DFT results

gas-phase reaction MoO2Br2 + SiH(NH2)3 → MoH(O)(OSi(NH2)3)Br2, second reactant: a molecular model of a hydride on nitride; surface modeled: silicon nitride / transition-state theory with Eckart tunneling on ωB97M-V//ωB97X-D3(BJ) (ωB97X-V for some structures) (remark: not checked against measurements; another of the model's groups binds in the highest saddle, which may lie too low) / log10 of the reaction probability per collision (100 °C, high-pressure limit) -9.8 / log10 of the reaction probability per collision (200 °C, high-pressure limit) -9.3 / log10 of the reaction probability per collision (300 °C, high-pressure limit) -8.9 / log10 of the reaction probability per collision (400 °C, high-pressure limit) -8.6
α-quartz silica, oxygen-site nitrogen, in its lowest form at each charge / HSE06 hybrid DFT (remark: the supercell may bias an open shell's anisotropy; not checked against measurements) / slope of the formation energy with tensile biaxial strain in the (001) plane (charge 0) -11 meV/% / slope of the formation energy with tensile strain under uniaxial stress along [100] (charge 0, minimum over orientations) -13 meV/% / slope of the formation energy with tensile strain under uniaxial stress along [100] (charge 0, maximum over orientations) 4 meV/%
C diffusion along the Σ5 (001) twist grain boundary in fcc Rh / RPBE (remark: the same calculation in r2SCAN missed its lab check; may depend on the cell's width) / migration barrier of the interstitial C (along [-130]) 0.95 eV
gas-phase dissociative ionization e⁻ + WF5(OiPr) → WF5 + OiPr⁺ (rearranged) + 2 e⁻ / ωB97M-V//ωB97X-D3(BJ) (remark: not checked against measurements) / thermochemical threshold energy at 0 K 9.43 eV
reaction CH<sub>3</sub>CHC(O)CHCHCHCH* + O* → CH<sub>2</sub>CHC(O)CHCHCHCH* + OH* on the Ni(111) surface / optB88-vdW//rev-vdW-DF2 (remark: the same calculation in rev-vdW-DF2 missed its lab check; close to its periodic image, so may depend on the cell's size) / activation barrier from the separately adsorbed reactants 1.17 eV
gas-phase reaction SiCl3(CH2CH2CH3) + cyclo[OSiH2OSiH2OSiH2] → SiCl2(CH2CH2CH3)(OSiH2OSiH2OSiH2Cl), second reactant: a molecular model of a siloxane ring of three Si; surface modeled: silica / ωB97X-D3(BJ) / Si-Cl distance (broken bond, in the product) 3.88 Å / Si-Cl Mayer bond order (broken bond, in the product) 0.00 / Si-O distance (new bond in the product) 1.62 Å / Si-O Mayer bond order (new bond in the product) 1.19 / Si-Cl distance (new bond in the product) 2.05 Å / Si-Cl Mayer bond order (new bond in the product) 1.13
the reactant complex of the gas-phase abstraction Pt(CH3)2(CO)2 + H → Pt(CH2)(CH3)(CO)2 + H2, doublet / r²SCAN-D4//ωB97X-D3(BJ) (remark: not checked against measurements) / enthalpy at 298 K relative to the separated reactants -0.1 kJ/mol
formation of SiH<sub>3</sub>N(CH<sub>2</sub>)(CH<sub>3</sub>) and H<sub>2</sub>O from SiH<sub>3</sub>N(CH<sub>3</sub>)<sub>2</sub> and OH via gas-phase abstraction / r²SCAN-D4//ωB97X-D3(BJ) / reaction enthalpy at 298 K -113.5 kJ/mol